{"formula": "hydroxyl-covered (0001) face of alpha-Al2O3 bearing 15.3 bridged OH groups per square nanometre", "case": "C atom (in C13H17HfO; bonded to H, 2 C and Hf; C-C 1.41 to 1.42 Å, C-Hf 2.55 Å; one of 4 alike) of the adsorbed product of the step O-H* + Hf(MeCp)2Me(OMe) → O-Hf(MeCp)2(OMe)* + CH4, 0.73 nm⁻² coverage", "xc": "r²SCAN ΔSCF on r²SCAN+rVV10 geometries", "remark": "its lab check passed, but had no case like this; the product may have lower forms", "binding energy Eb of the carbon 1s level with respect to the vacuum level of the surface without adsorbates (calibrated to one measured line) [eV]": 288.14}
{"formula": "half-monolayer (2×1) phase of O in triply coordinated sites on Mo(110)", "case": "C atom (bonded to O and Mo; one of 5 alike) of intact adsorbed Mo(CO)6, 0.89 nm⁻² coverage", "xc": "r²SCAN ΔSCF on r²SCAN+rVV10 geometries", "remark": "its lab check passed, but had no case like this; at best metastable, as a reacted form is lower", "Fermi-referenced C 1s XPS binding energy calibrated to a single measured peak [eV]": 286.16}